an orthorhombic Rh5Zn2In5(100) slab (space group Pmn2_1, No. 31) was studied in r²SCAN+rVV10, where its workfunction equals 4.52 eV.

tetragonal CsCo8Ni12N4 (space group P4/mmm, No. 123) was studied in DFT-r2SCAN, where its ΔHf equals 0.08 eV per atom.